Simulation summary

Formula, Symmetry, System, Method, Remark, Result
SrMgPd₂, R3̄m, "(101̄0) surface plane, 7.8 Å thick film", BEEF-vdW, doubtful, density of states within about 0.2 eV of the Fermi level 0.529 states/eV per atom
Pd₅Ag₂, C2/c, "(110) surface plane, 9.0 Å thick film", HISS, -, density of states within about 0.2 eV of the Fermi level 0.493 states/eV per atom
SrHfPd₂, P4/mmm, -, MACE-MPA-0 (machine-learned potential), -, bulk modulus 66 GPa
TaW₃S₃Se₅, Cm, "Taᵢ[0] center, 24-atom supercell", HSE06, "doubtful: the cells may differ in a second way, such as a distortion that only some of them made, so their differences needn't come from the stated change", density of states within about 0.4 eV of the Fermi level 0.197 states/eV per atom
Fe₃Al₄, I4/mmm, "(100) surface plane, 5.9 Å thick film", HSE06, "doubtful: the cells may be in different spin or electronic states, so their differences needn't come from the stated change", density of states within about 0.2 eV of the Fermi level 0.280 states/eV per atom; spin polarisation near the Fermi level -33.94 %; largest spin moment on one atom 3.005 μB
RuPdGa2, P4/mmm, -, PBEsol, -, lowest optical phonon at the zone centre (negative if imaginary) 90.34 cm⁻¹
Cu2GeSeTe2, Cm, -, r²SCAN+SOC, -, density of states within about 0.4 eV of the Fermi level 0.250 states/eV per atom
B₄AlSb₃As₂, Imm2, -, PBEsol, -, computed band gap 0.0 eV
BaRh₂Sb, R3̄m, "(101̄0) surface plane, 3.9 Å thick film", r²SCAN, -, work function 2.8 eV
RhMn₂NiSe₈, C2/m, -, r²SCAN+rVV10, not the ground state, net moment 0.5 μB/atom
Ba₂SrTaO₆, C2/m, "(010) surface plane, 12.1 Å thick film", HSE06, doubtful: it includes the strain energy of another functional's geometry, surface energy 0.8 J/m2
Ti₆CuTe₂, P6̄2m, -, PET-MAD-S 1.6 (machine-learned potential), -, lowest optical phonon at the zone centre (negative if imaginary) 109.6 cm⁻¹
Sr₃CoPtO₆, R3̄c, "Ga_Pt center, sublattice concentration 1/4", AK13, -, net spin moment of the cell 13 μB; largest spin moment on one atom 2.725 μB
Ca₅Sb₃, P6₃/mcm, "Pb_Sb center, sublattice concentration 1/12", HSE06, -, density of states within about 0.4 eV of the Fermi level 0.199 states/eV per atom
MgCd₂STe₂, Cm, "(010) surface plane, 8.8 Å thick film", r²SCAN+D3(BJ)-ATM, -, electron affinity 3.6 eV
TiHfTaSe₆, Cm, -, r²SCAN+D3(BJ), -, energy of formation -1.2 eV/atom
Mo₂GeSi₃, P4mm, -, PBEsol, -, volume 14 Å³/atom
double perovskite Sr₂LuBiO₆, -, "(010) surface plane, 8.9 Å thick film", HSE06, -, mean distance to the nearest neighbour 2.128 Å; distance between the film's outermost nuclei 7.876 Å; shortest distance between two atoms 1.985 Å
G-phase MnAl₁₂, -, "Co_Al center, dopant: Co, 8.33%", PBEsol+DMFT, -, largest lasting moment of a d shell in the paramagnet 0.504 μB; largest instantaneous moment of a d shell 1.968 μB
Hf2AsP, R3m, "neutral Hf vacancy (site 2 of 2), 52-atom cell, from the pure elements", MACE-MPA-0 (machine-learned potential), -, defect formation energy 2.8 eV
TiSi₂NbC₄, P3m1, "V_Nb[0] center, 32-atom cell, μi = μi(pure element)", PET-MAD-S 1.6 (machine-learned potential), doubtful, defect formation energy 4.9 eV
LaScCu₄, P6/mmm, "(101̄0) surface plane, 3.7 Å thick film", r²SCAN, -, work function 4.3 eV
elemental selenium, Pm3̄m, "P_Se center, sublattice concentration 1/32", PBEsol, doubtful, substitution energy 0.3 eV
Sc₂SbAsO₈, P1̄, -, PBEsol, doubtful: two programs disagree under PBEsol, computed band gap 2.0 eV
Cu₂P, Fm3̄m, "(111) surface plane, 6.2 Å thick film", MACE-MPA-0 (machine-learned potential), -, surface energy 0.5 J/m2
Li₄Al₃GaSe₈, I4̄m2, -, PBEsol, -, volume 23 Å³/atom
Cd₂STe, Cm, "V_Cd[0] center (site 2 of 4), 32-atom supercell", r²SCAN, -, mean outward shift of the defect site's first shell of neighbours -0.287 Å; largest shift of a host atom 0.449 Å
Hf4TeS3H4Br4, R3m, -, r²SCAN+D3(BJ), -, hole mass (harmonic mean over directions) 0.756 m_e; energy of mixing from HfSHBr and HfTeHBr in the R3m structure 4.739 meV/atom
Ti3Pt2NiSi3, P3m1, "Au substituting for Pt (site 1 of 2), 1 in 8", PBEsol, -, computed widest gap near the Fermi level 0.872 eV; computed gap between filled and empty levels 0.000 eV
TiRhCoZn, F4̄3m, -, HSE06, doubtful: it includes the strain energy of another functional's geometry, energy of formation -0.5 eV/atom
HfZrTi₆N₈, Fmmm, -, r²SCAN, -, density of states within about 0.4 eV of the Fermi level 0.395 states/eV per atom; energy of mixing from HfTi3N4 and ZrTi3N4 in the Pmmm structure -0.143 meV/atom
tungsten hemicarbide, P3̄1m, "Au_W center, sublattice concentration 1/18", HSE06, -, substitution energy 2.7 eV